Calculated properties

Task: estimate the ωB97M-V without VV10//ωB97X-D3(BJ) result for gaseous GaCl(NH3) (name: amminechlorogallium) (remark: not checked against measurements).
Answer: average static electronic dipole polarizability 9.74 Å³

Task: estimate the DFT-LDA result for a rutile TiO2 supercell (8 formula units) containing 1 oxygen vacancy and 2 Al substituting for Ti (lowest-energy arrangement considered, -1% biaxial epitaxial strain, (001) film, space group Cm, No. 8) (remark: not checked against measurements).
Answer: calculated bandgap 2.16 eV

Q: What does PBEsol on HSE06 geometries give for gallium-site copper in hexagonal GaN (charge +1, spin 3/2, about C3v symmetry, nucleus: Ga with 4 N at 1.94 to 1.95 Å, 5.51 Å from the atom with the most spin, mean of 3 alike) (remark: the isotropic part lacks core polarization)?
A: The isotropic hf interaction constant a of ⁶⁹Ga is -3.72 MHz and the b(⁶⁹Ga) (axial hf term, A∥ = a + 2b) is 0.16 MHz.

Q: What does rev-vdW-DF2 give for *CH3C(CH2)CH2 → *CH3C(CH)CH2 + *H on the N/Ti-terminated TiN(100) facet (remark: this method missed its lab check)?
A: The activation barrier relative to the adsorbed reactant is 1.99 eV.